Calculated properties

Ag2ZnSnH8 (P3m1, trigonal) by PET-MAD-S 1.6 (machine-learned potential) (remark: without LO-TO splitting) → highest Γ-point phonon frequency 1912 cm^-1
LaRu3Si2 (P6/mmm, hexagonal), +1.5% uniaxial deformation along [0001] by r2SCAN+SOC (remark: doubtful: it relaxed to a cell whose proportions differ from the given one's by over 8%) → computed band gap 0.0 eV; vs observed: unstrained LaRu3Si2 (phase not stated): band gap = 0 eV (a metal, no gap)
La4BiSb (Cmcm, orthorhombic) by PBE → volume per atom 34 A^3/atom
ordered In0.5Ga0.5Se0.5Te0.5 (Cm, monoclinic) by MACE-MPA-0 (machine-learned potential) → softest optical mode frequency at q = 0 (negative if unstable) 32.76 cm^-1
Ta3VO10 (Pm, monoclinic), +3% biaxial strain in (001), no Poisson relaxation by r²SCAN (remark: doubtful) → average electron effective mass 3.91 mₑ
Ru2CoNi (P3m1) by PET-OMat-S (machine-learned potential) → K0 229 GPa
RhCo (R-3m, rhombohedral) by optB86b-vdW → density of states N(E) averaged over approximately EF ± 0.4 eV 1.483 states/eV per atom, largest local magnetic moment (spin contribution) 1.686 μB
Ge2N2O (Imm2, orthorhombic), -3% uniaxial deformation along [010] by PBEsol+D3(BJ) → average electron effective mass 0.32 mₑ